First-principles data

## α-cristobalite SiO2(101) with 4.9 single Si-OH groups per nm², reaction O-Ni(iPr-amd)* + H2S → O-Ni(SH)* + HiPr-amd (co-reactant's ligand exchange; following O-H* + Ni(iPr-amd)2 → O-Ni(iPr-amd)* + HiPr-amd; the grafted Ni is bonded to one O and one OH of the surface; iPr-amd = N,N'-diisopropylacetamidinato), slab model with a 1.63 nm² lateral cell
transition-state theory on ωB97M-V//r2SCAN+rVV10 results
remark: r2SCAN+rVV10 missed its lab check on barriers; a lower path may exist; a spin crossing wasn't calculated; the reference surface isn't in its lowest form; the reference surface relaxed to a lower form
log10(k/s⁻¹) from the adsorbed state at 300 °C: 5.2
log10(k/s⁻¹) from the adsorbed state at 400 °C: 6.2

## β-Si3N4(0001) with 6.0 NH2 and 6.0 NH per nm², reaction N-SiHCl2* + NH2 → N-SiHCl(NH2)* + Cl (ligand's substitution by a radical; following N-H* + SiHCl3 → N-SiHCl2* + HCl; the grafted Si is bonded to one NH of the surface), 1.50 nm² cell
transition-state theory on RPBE//r2SCAN+rVV10 results
remark: not checked against measurements; a barrierless path may exist; a higher saddle may lie on the way; a lower path may exist; an electron probably moves on adsorption; the surface has already gained unpaired spins
log10(k/s⁻¹) from the adsorbed state at 100 °C: 0.8
log10(k/s⁻¹) from the adsorbed state at 200 °C: 3.5
log10(k/s⁻¹) from the adsorbed state at 300 °C: 5.3
log10(k/s⁻¹) from the adsorbed state at 400 °C: 6.5